r²SCAN run on low-density amorphous InGaZnO₄ (4.75 g/cm³), Zn atom (bonded to 4 O; 3.84 Å from the defect) at an O vacancy holding two H (charge +2; as one H on metal and a hydroxyl; the missing O was bonded to 2 In and 1 Ga; nearest metals Ga at 1.7 Å, In at 2.0 Å, In at 2.4 Å, Ga at 3.3 Å and Zn at 3.8 Å) (remark: not checked against measurements; a learned potential made the glass; without the cell's charged background, about 0.2 eV higher per unit of positive charge; with the core hole its sign may differ) finished: initial-state Zn 1s core-level binding energy shift relative to the Zn average in the defect-free film = 0.65 eV, change in the atom's initial-state Zn 1s binding energy on introducing the defect = 0.24 eV